First-principles data

formula & space group & case & method & result & lab value \\
\hline
Bi3CaMg5 & No. 38 & - & r²SCAN & net magnetic moment 0.00 μB per atom & - \\
WMo3O8 & C2/m & - & r2SCAN+U & volume 11.8 Å³ per atom & - \\
AsAuBa & No. 194 & - & HSEsol & formation energy -1.04 eV per atom & - \\
B18C3Tm & No. 44 & - & r²SCAN & density 3.94 g/cm³; energy above competing phases 56 meV/atom & - \\
Nd2Mn2AlGeSi2 & Amm2 & - & r²SCAN & shear modulus 64 GPa; Young's modulus 154 GPa & - \\
Pb2BiO6 & P-3 & - & r²SCAN & shear modulus 42 GPa; Young's modulus 110 GPa & - \\
As2Ba2Be2Mn2Te5Zn2 & No. 119 & - & HSE06 & calculated least direct gap 1.29 eV; calculated band gap with spin-orbit coupling 1.16 eV & - \\
Cu4I3Br & Cm & (010) surface & r²SCAN & surface energy 0.16 J/m² & - \\
S2Sc & No. 13 & - & r2SCAN+rVV10 & net magnetic moment 0.00 μB per atom & - \\
N4Si3 & No. 31 & - & r²SCAN & bulk modulus 191 GPa & N4Si3 (β, P63/m): bulk modulus 234 GPa (ceramic, hot-pressed, textured) \\
HfTi2O6 & P2/c & - & r²SCAN & density 6.44 g/cm³; energy above competing phases 13 meV/atom; cohesive energy 7.11 eV/atom & - \\
Au2CMoO6 & No. 2 & - & r2SCAN+rVV10 & volume 14.3 Å³ per atom & - \\